DFT-PBEsol predicts that HgK (P-1, No. 2) has a phonon-limited electrical resistivity at 300 K in the lowest-resistivity direction of 30.67 μΩ-cm, a maximum-to-minimum directional resistivity ratio of 2.52, a ρ_ph(77 K) from Ziman's resistivity formula of 11.01 μΩ-cm, a temperature coefficient of resistivity (TCR) due to electron-phonon scattering at 300 K of 0.336 % per K, a Drude relaxation time at 300 K of 14.4 fs and a PBEsol plasma energy of 2.74 eV.
G0W0 from r2SCAN predicts that TlTe3 (Im-3m, No. 229) has a G0W0 electron lifetime at 2 eV of 4.6 fs, an inelastic mean free path of electrons at 2 eV from one-shot GW of 5.3 nm, an inelastic mean free path of electrons at 5 eV from one-shot GW of 2.4 nm, an inelastic lifetime τ of 2 eV holes in the G0W0 approximation of 5.5 fs and a G0W0 hole inelastic mean free path at 2 eV of 4.8 nm.
HSE06+D3 gives AuCdCuSiTe4 (Pc, No. 7) a theoretical E_gap of 1.2 eV.
DFT (r2SCAN) predicts that a (0 5 1) slab of Ni2Fe (Immm, No. 71) has a surface energy γ of 2.4 J m⁻².
DFT (r2SCAN) predicts that zinc fluorosilicate (R-3, No. 148) has an E_form of -3.1 eV per atom.
phonons alone in r2SCAN, at 300 K gives Mg5Sc2N (R-3m, No. 166) (spin-orbit: if heavy) a phonon-limited electrical resistivity at 300 K (r2SCAN, including any spin-orbit correction) of 17.93 μΩ-cm and a conduction-electron mean free path at 300 K calculated with r2SCAN plus any correction for spin-orbit interaction of 8.6 nm.
HSE06, with r2SCAN's spin-orbit correction predicts that In3As2P (Cmc2_1, No. 36) (wavelength: 850, thickness: 1500, diameter: 30, bias: 3, gap: HSE06, bands: hse06, hole mobility: 200) (remark: with an input set by hand) has a theoretical photodiode E_g of 0.73 eV.
DFT (r2SCAN) gives Co6Mn5Ge (Immm, No. 71) a volume of 11 Å³ per atom.
DFT (r2SCAN) gives the (02-21) surface of TaMoNiBe3 (R3m) (no spin) a surface energy γ of 2.8 J m⁻².
r2SCAN+rVV10 gives Nb3Er3Sr4Ba2O18 (P-3, No. 147) (spin-unpolarized) a theoretical density of 6.62 g/cm³.
DFT (r2SCAN) gives pyrochlore Mn2Gd2O7 an E_form of -2.9 eV per atom.
r2SCAN+rVV10 predicts that Y2Ca2NaAsS4 (C2/m, No. 12) has a volume of 23 Å³ per atom.
DFT (r2SCAN) gives RaFe2As2 (I4/mmm) an E_form of -0.6 eV per atom.
DFT (r2SCAN) gives Sc3B4S (R-3m, No. 166) (spin-orbit: if heavy) a 300 K resistivity of 8-nm-wide square nanowires from r2SCAN, corrected for spin-orbit interaction where applicable of 33.2 μΩ-cm.
r2SCAN+D4 predicts that Y5ZrN4F4 (P2/m) has a theoretical E_gap of 0.0 eV.
HISS gives BeZnSi2N4 (I-4, No. 82) a theoretical electronic band gap at the HISS level of 5.54 eV and a theoretical HISS minimum direct gap minus fundamental gap of 0.16 eV.